DFT results

rev-vdW-DF2 run on H2* → 2H* step on Ru(0001) precovered with methylcyclopentadienyl (MeCp) at 2.5 per nm², 1.59 nm² of surface per periodic cell (remark: this method missed its lab check on clean surfaces' barriers; the clean surface's cell may differ in width) finished: energy of the transition state less that on the clean surface, both relative to the gas = 0.13 eV
rev-vdW-DF2 run on step N2H4* → NH2NH* + H* on hfac-precovered Ir(111) (1.9 hfac/nm²), 1.61 nm² cell, hfac: hexafluoroacetylacetonate (remark: this method missed its lab check on clean surfaces' barriers; the barrier may be too high, as the path starts above the reactants' lowest state; the clean surface's cell may differ in width) finished: energy of the transition state less that on the clean surface, both relative to the gas = -0.16 eV
rev-vdW-DF2 run on decomposition of SiH2I2* to SiHI2* + H* over silicon-terminated tetragonal MoSi2(112) with preadsorbed bromine (6.5 atoms/nm²), 1.24 nm² of surface per periodic cell (remark: this method missed its lab check on clean surfaces' barriers; the layer has a lower arrangement that the search missed; the surface itself rearranges; the layer rearranges into a higher form than its reference, and a lower one may exist; it binds differently on the clean surface) finished: energy of the transition state less that on the clean surface, both relative to the gas = 1.50 eV
RPBE//rev-vdW-DF2 run on the reaction CH3OH* → CH3* + OH* on Mo(110) precovered with 2.3 (EtCp) per nm², 1.75 nm² cell (remark: it binds differently on the clean surface; the clean surface's cell may differ in width) finished: energy of the transition state less that on the clean surface, both relative to the gas = 0.64 eV